First-principles data

| Compound | Symmetry | System | Functional | Remark | Top optical phonon [cm⁻¹] |
|---|---|---|---|---|---|
| Ni₃CoSe₄ | P-43m, No. 215 | - | PBEsol | without LO-TO splitting | 289 |
| AlZn₇Na₂ | P-4m2, No. 115 | - | SevenNet-0 (machine-learned potential) | without LO-TO splitting | 206 |
| AuRh₆Cr | P4/mmm, No. 123 | - | PBEsol | without LO-TO splitting | 256 |
| NbMoRuPt | F-43m | - | PET-OMat-S (machine-learned potential) | without LO-TO splitting | 165 |
| Mg₄HgSSe₄ | R3m, No. 160 | - | PET-MAD-S 1.6 (machine-learned potential) | without LO-TO splitting | 371 |
| C₁₀H₆Tl₂F₄N₄ | C2/m, No. 12 | P = 3 GPa | rVV10 | without LO-TO splitting | 3213 |
| In₂YKCl₆ | R3, No. 146 | - | PBEsol | without LO-TO splitting | 259 |
| Ag₃TeSe₃Br | R3m, No. 160 | - | PBEsol | without LO-TO splitting | 227 |
| Sn₃Ge₃Se₅Te | P3m1, No. 156 | - | MACE-MPA-0 (machine-learned potential) | without LO-TO splitting | 184 |
| K2Cd | P6/mmm | - | LDA | without LO-TO splitting | 125 |
| Ir₄FeLa₂Ge₃ | P-4m2, No. 115 | - | r2SCAN | not the ground state; without LO-TO splitting | 264 |
| Na3ScCl6 | R3 | - | PET-OMat-S (machine-learned potential) | without LO-TO splitting | 279 |
| Np | P4/nmm, No. 129 | +3.6% biaxial strain parallel to (001), zero out-of-plane strain | SOGGA11 | without LO-TO splitting | 146 |
| Nb₂CSe₂ | R-3m, No. 166 | initial symmetry R-3m | optB88-vdW | without LO-TO splitting | 552 |
| InB₂P₂Sb | P3m1, No. 156 | - | PBEsol | without LO-TO splitting | 696 |
| Zn₃Cr₄Hf | P4/mmm, No. 123 | - | r2SCAN | not the ground state; without LO-TO splitting | 218 |
| Co₉WVTi | R3m, No. 160 | - | PET-OMat-S (machine-learned potential) | without LO-TO splitting | 295 |
| C₂H₇N₃Se₂ | P-1, No. 2 | - | rVV10 | without LO-TO splitting | 3144 |
| Ga₃LiAs₂Se₂ | P-4m2, No. 115 | - | PBEsol | without LO-TO splitting | 374 |
| HgSrBaP₂ | Cmc2₁, No. 36 | - | SevenNet-l3i5 (machine-learned potential) | without LO-TO splitting | 254 |
| PtPdHf₁₀ | C2/m, No. 12 | - | PET-OMAD-S (machine-learned potential) | without LO-TO splitting | 149 |
| Cd₃BeS₂Se₂ | R3m, No. 160 | - | PET-OMAD-S (machine-learned potential) | without LO-TO splitting | 539 |
| CClAs | I4mm, No. 107 | - | MACE-MPA-0+D3(BJ) (machine-learned potential) | without LO-TO splitting | 1240 |
| Cu2MgGeS2Se2 | C2 | - | MACE-MPA-0 (machine-learned potential) | without LO-TO splitting | 317 |